r2SCAN+U gives V2B2O5 [Pna21] a formation energy of -2.36 eV atom⁻¹.